Calculated properties

Crystal & Symmetry & Case & Functional & a [Å] & Length of lattice vector c [Å] & Mean dopant-site bond length (CN = 6) [Å] & Change in average atomic volume [%] \\
\hline
Nb2CP & P63/mmc & N-for-C substitution (N(C)), 1-in-8 replacement & r2SCAN & 3.303 & 11.53 & 2.226 & -0.199 \\